compound & symmetry & case & theory & remark & result \\
\hline
rhombohedral carbon oxysulfide & R3m & at 3 gigapascals & r2SCAN+D3(BJ) & - & wavenumber of the lowest-lying optical phonon at the Brillouin zone centre (negative if imaginary) 157.4 cm^-1 \\
orthorhombic In$_{5}$NAs$_{4}$ & Imm2 & - & DFT-PBEsol & - & formation enthalpy -0.1 eV per atom \\
CaFeCoSi2 & I-4m2 & - & DFT (r2SCAN) & - & calculated density 4.680 g/cm³; average nearest-neighbor distance 2.411 angstrom; average distance d$_{avg}$ from Fe to the 4 nearest atoms 2.244 angstrom; average distance d$_{avg}$ from Co to the 4 nearest atoms 2.244 angstrom \\
CdSnO3 & Pnma & - & hybrid DFT (HSE06) & - & formation enthalpy -1.4 eV per atom \\
monoclinic MgCd$_{3}$S$_{2}$Te$_{2}$ & Cm & - & DFT-PBEsol & without LO-TO splitting & maximum zone-center phonon frequency (no LO-TO splitting) 330 cm^-1 \\
monoclinic ScSeF & C2/m & - & DFT (LDA) & - & computed band gap E$_{g}$ 1.5 eV \\
tetragonal NaBe$_{4}$As$_{3}$ & P4/mmm & - & PBEsol0 & - & computed minimum direct energy gap 2.345 eV \\
hexagonal NaBrCl$_{2}$ & P6$_{3}$/mmc & - & DFT-PBEsol & - & computed band gap E$_{g}$ 1.9 eV \\
tetragonal strontium orthosilicate & I4/mmm & - & rMS-RPBEl & - & V/N 12 A^3/atom \\
rhombohedral Mg$_{4}$CuAg$_{2}$ & R$\bar{3}$m & - & r2SCAN+SOC & - & DOS within ~0.2 eV of E$_{F}$ 0.289 states/eV per atom \\
cubic NaSrIrH$_{6}$ & F$\bar{4}$3m & - & DFT (r2SCAN) & - & calculated density 4.960 g/cm³; average nearest-neighbor distance 1.886 angstrom; unit-cell parameter a 7.451 angstrom; average nearest-neighbor distance at the 12-coordinate Na site 2.641 angstrom \\
orthorhombic HfTi$_{2}$Os$_{3}$Al$_{6}$ & Imm2 & - & hybrid DFT (HSE06) & - & V/N 15 A^3/atom \\